formula  symmetry  system  method  remark  maximum host-atom displacement Δr_max [Å]
cubic AuBiSr  #216  neutral missing strontium atom (v_Sr), 24 atoms per supercell  r2SCAN  -  0.699
HfTiSnS6  Cm  neutral F interstitial, 27-atom cell  r²SCAN+D3(BJ)  -  1.630
tetragonal BaCaLa2Rh  #123  neutral oxygen at an interstitial site (O_i), 30 atoms per supercell  r2SCAN  -  0.274
W3VS7Te  P3m1  neutral Te-on-S antisite (site 2 of 7), 36-atom cell  r²SCAN+D3(BJ)  -  0.201
K2Sb2SeTe3  P1  neutral H interstitial, 32-atom cell  r2SCAN  -  0.566
cubic Ba2FeO6Sc  #225  neutral native oxygen interstitial (O_i), 40 atoms per supercell  r2SCAN  not the ground state  0.403
monoclinic Ge5Se3SnTe3  #8  neutral native tin interstitial (Sn_i), 36 atoms per supercell  r2SCAN  -  3.448
rhombohedral AsBa2GaPd6  #166  neutral native gallium interstitial (Ga_i), 30 atoms per supercell  r2SCAN  -  1.279
Hf2Nb2C3  P-1  neutral Nb interstitial, 35-atom cell  r2SCAN  -  0.442
La3Te2S  P-3m1  neutral La interstitial, 24-atom cell  r2SCAN  -  0.393
monoclinic As3GaIn6P4  #8  neutral hydrogen at an interstitial site (H_i), 28 atoms per supercell  r2SCAN  -  0.497
trigonal CO2Ti6  #162  neutral native carbon interstitial (C_i), 27 atoms per supercell  r2SCAN  -  3.689
rhombohedral As3B5PSb  #160  neutral lithium at an interstitial site (Li_i), 40 atoms per supercell  r2SCAN  -  0.066
tetragonal Au2CrPd9  #123  neutral helium at an interstitial site (He_i), 24 atoms per supercell  PBEsol  not the ground state  0.157
tetragonal CaCo2GeSi  #107  neutral nitrogen at an interstitial site (N_i), 25 atoms per supercell  r2SCAN  -  0.456
hexagonal perovskite Ba3CaO9Ru2  -  neutral native ruthenium interstitial (Ru_i), 30 atoms per supercell  HSE06  not the ground state  0.680
trigonal HfPt2S10Sn2  #156  neutral copper at an interstitial site (Cu_i), 45 atoms per supercell  r²SCAN+rVV10  -  0.189
tetragonal B4H16LiY  #111  neutral native hydrogen interstitial (H_i), 44 atoms per supercell  r²SCAN+D3(BJ)  -  0.115
trigonal As2AuTi6  #157  neutral carbon at an interstitial site (C_i), 27 atoms per supercell  r2SCAN  -  0.255
orthorhombic Fe14GeZn  #65  neutral missing iron atom (v_Fe) (site 6 of 6), 32 atoms per supercell  r2SCAN  -  0.215
cubic Cl6Fr2Ni  #225  neutral copper at an interstitial site (Cu_i), 36 atoms per supercell  r2SCAN  doubtful  0.579
rhombohedral F6GeHg  #148  neutral lithium at an interstitial site (Li_i), 32 atoms per supercell  r2SCAN  -  0.326
monoclinic GaPRb  #12  neutral native phosphorus interstitial (P_i), 36 atoms per supercell  r2SCAN  -  0.785
monoclinic Bi4Rh  #12  neutral nitrogen at an interstitial site (N_i), 30 atoms per supercell  r2SCAN  -  0.378